Simulation summary

Q: What does r2SCAN+rVV10 give for magnesium fluoride (101) with an AgMg(110) overlayer?
A: The spacing is 2.07 Å.

Q: What does dielectric-dependent PBE0 give for an a-Al0.5Hf0.5O1.5N0.17/4H-SiC gate stack (remark: a learned potential made the glass)?
A: The calculated insulator gap is 5.746 eV.

Task: estimate the r²SCAN result for the magnesium/gallium phosphide (001) interface.
Answer: interface energy 0.00 J/m²

Q: What does r²SCAN give for the YSn3/gallium nitride (000-1) interface?
A: The interface energy is 1.24 J/m².

Q: What does r2SCAN+rVV10 give for P-3m1 Ti2O(10-10) on P42/mmc PtS(110)?
A: The shortest distance across is 2.47 Å and the interface dipole is -1.16 eV.

Q: What does r2SCAN+rVV10 give for a niobium diantimonide (20-1) [C2/m]/copper monotelluride (001) [Pmmn] stack?
A: The work of separation is 0.33 J/m², the shortest distance across is 3.34 Å and the contact potential is 0.23 eV.

Task: estimate the r2SCAN+rVV10 result for Fd-3m YIr2(100) on Pcca BiGaO3(001) (remark: this method failed a lab check: work of separation).
Answer: work of separation 2.51 J/m²

Q: What does r2SCAN with HSE06 band edges give for Ta5Si3 on Si(001), with segregated Li (remark: this method failed its lab check)?
A: The electron barrier is 0.42 eV and the hole barrier is 0.70 eV.

Task: estimate the a dielectric-dependent hybrid + SOC result for Sr0.5Pb0.5Hf0.75Sn0.25O3/PbHf0.75Zr0.25O3 on a (001) SrHf0.75Ti0.25O3 substrate (remark: this method failed a lab check: barrier for electrons).
Answer: electron barrier from the first layer into the second -1.287 eV

Q: What does r2SCAN+rVV10 with HSE06 band edges give for Fm-3m Pd(111) on R-3m BaTiF6(11-20) (remark: this method failed a lab check: a barrier's change between two metals on one substrate)?
A: The electron barrier is 0.87 eV and the hole barrier is 5.77 eV.

Task: estimate the r²SCAN result for Hf5Ge3 on GaN(000-1).
Answer: interface energy 0.98 J/m²

Task: estimate the HSE06 + SOC result for In0.125Ga0.875As0.125P0.875/Ga0.125Al0.875As on a (001) GaAs substrate.
Answer: electron barrier from the first layer into the second -0.021 eV, hole barrier from the first layer into the second 0.215 eV, calculated first layer's gap 1.771 eV and calculated second layer's gap 1.965 eV

Q: What does r2SCAN+rVV10 with HSE06 band edges give for zinc sulfide (10-10) [P63mc] [4H polytype] on top of Y3TaO7(110) [C2221]?
A: The valence offset (film less substrate) is 1.39 eV and the conduction offset (film less substrate) is -0.24 eV.

Task: estimate the r2SCAN+rVV10 result for a Hf3Ge(100) [P42/n]/Lu2WO6(100) [P2/c] stack.
Answer: shortest distance across 2.00 Å and interface dipole -0.45 eV

Task: estimate the r2SCAN+rVV10 result for a TaNi3(001) [Pmmn]/boron nitride (0001) [P63/mmc] stack.
Answer: shortest distance across 2.11 Å and interface dipole 1.23 eV

Task: estimate the r2SCAN with HSE06 band edges result for TaIr on InP(001) (remark: this method failed its lab check).
Answer: electron barrier 0.25 eV and hole barrier 1.09 eV

Q: What does HSE06 + SOC give for Ga0.5625Al0.4375N/Al0.9375In0.0625N on a (0001) AlN substrate (remark: this method failed a lab check: barrier for holes)?
A: The hole barrier from the first layer into the second is 0.278 eV.

Q: What does r2SCAN+rVV10 give for Pm-3m Ni3Si(111) on P-3m1 BaMg2Sb2(0001) (remark: this method failed a lab check: work of separation)?
A: The work of separation is 2.02 J/m².

Task: estimate the r2SCAN+rVV10 result for a magnesium oxide (100) [Fm-3m]/aluminum arsenide (110) [F-43m] stack.
Answer: work of separation 0.53 J/m², shortest distance across 1.88 Å and interface dipole -2.23 eV

Task: estimate the r2SCAN+rVV10 result for Cu(111) on Sn-ended Zr2SnC(0001) (211 MAX structure).
Answer: work of separation 2.62 J/m², work of adhesion (at most twice the metal's surface energy) 2.62 J/m², contact angle 66 degrees and spacing 2.29 Å

Task: estimate the r²SCAN result for a-SiO2/largely crystalline HfO2 with a dipole layer of mixed oxide, 50% Y plus 50% Zr (remark: a learned potential made the glass).
Answer: threshold shift -0.286 V, added thickness 2.604 Å and energy per cation from its crystalline oxide 0.151 eV

Q: What does r²SCAN give for the TaNi2/c-BN(001) interface?
A: The interface energy is 4.06 J/m².

Q: What does r2SCAN+rVV10 give for a chromium dioxide (110) [P42/mnm]/boron phosphide (110) [F-43m] stack?
A: The shortest distance across is 1.44 Å and the interface dipole is 0.96 eV.

Task: estimate the r2SCAN+rVV10 result for R-3m PtCoO2(0001) on Fm-3m KH(100).
Answer: shortest distance across 1.56 Å and interface dipole 4.15 eV

Task: estimate the r2SCAN+rVV10 result for a nickel germanide (001) [Pnma]/boron nitride (0001) [P63/mmc] stack (remark: this method failed a lab check: work of separation).
Answer: work of separation 0.35 J/m²

Task: estimate the r2SCAN+rVV10 result for a neodymium monoselenide (100) [Fm-3m]/NbPd3(001) [I4/mmm] stack.
Answer: work of separation 2.11 J/m², shortest distance across 2.64 Å and contact potential -1.86 eV

Task: estimate the r2SCAN with HSE06 band edges result for a largely disordered CrHf gate on a-ZrO2 (remark: a learned potential made the glass; doubtful).
Answer: hole barrier 4.257 eV

Task: estimate the r2SCAN+rVV10 result for a strontium titanate (110) [Pm-3m] (distorted by relaxation)/single-layer molybdenum disulfide stack (remark: this method missed its lab check).
Answer: electronic permittivity of the film along the normal 5.48

Task: estimate the r2SCAN+rVV10 result for Pnma CaZrO3(100) on Pm-3m FeCo(110) (remark: an idealized interface; this method failed its lab check).
Answer: inverse interface capacitance with relaxed ions -1.0 m²/F and added equivalent oxide thickness with relaxed ions -0.4 Å

Task: estimate the r2SCAN+rVV10 result for Sn(100) on Ni2Si(210) (Co2Si structure).
Answer: work of separation 1.96 J/m², work of adhesion (at most twice the metal's surface energy) 1.19 J/m², contact angle 0 degrees and spacing 2.14 Å

Q: What does dielectric-dependent PBE0 give for an a-Zr0.9Si0.1O1.22N0.52/single-layer molybdenum disulfide gate stack (remark: a learned potential made the glass; this method failed its lab check)?
A: The calculated insulator gap is 4.060 eV.

Task: estimate the r²SCAN result for a crystalline W3Mg gate on a-HfSiO4 (remark: a learned potential made the glass).
Answer: work function of the parted electrode 4.144 eV and unrelaxed work of separation 2.224 J/m²